DFT results

## ScNbMo2Fe2 [Imm2], +0.5% uniaxial strain along [010]
DFT-PBEsol results
lattice constant a: 5.038 Å
lattice constant b: 5.184 Å
lattice constant c: 6.852 Å
density: 8.193 g/cm³
mean distance to the nearest neighbour: 2.610 Å
shortest distance from Nb to its first shell of neighbours: 2.867 Å

## Sm₂VFeO₆ [P2₁/c]
PBE+U results
formation energy: -3.05 eV/atom